1. orthorhombic Hf2Si3 [Pmmn, #59]: r2SCAN+rVV10 shear modulus 103 GPa, Young's modulus 250 GPa
2. L10 MnIr [P4/mmm, #123]: r2SCAN shear modulus 151 GPa, Young's modulus 369 GPa